hydroxylated anatase TiO2(001) at a terminal OH coverage of 4.7 nm⁻², I atom (in HI2OTi; bonded to Ti; accepting an H bond from O; one of 2 alike) of the adsorbed product of the step O-TiI3* + H2O → O-TiI2(OH)* + HI (earlier: TiI4 binds at O-H and loses I as HI), θ = 0.78 nm⁻²
functional: PBEsol ΔSCF on r²SCAN+rVV10 geometries
remark: its lab check passed, but had no case like this; the real surface's full reconstruction is left out; the product may have lower forms
I 3d5/2 core-level binding energy (CLBE, from the surface's pre-adsorption vacuum level, aligned to one measured peak): 624.60 eV